DFT results

At the vdW-DF3-opt1 level, a (100) slab of RhCu3 (I4/mmm) (5.5 Å thin film) shows an E_vac − EF of 5.08 eV. According to LDA, a (10-10) slab of LaAgAl4Ge2 (R-3m) (6.1 Å thin film) has an E_vac − EF of 4.04 eV. According to PBEsol, a (001) slab of vanadium (Pm-3n) (11.2 Å thin film) has an E_vac − EF of 4.35 eV. In experiments on V (Im-3m), the work function is 4.11 eV (mean of literature values). At the PBEsol level, a (110) slab of Sc2NiIn (P4/mmm) (9.0 Å thin film) shows an E_vac − EF of 3.78 eV.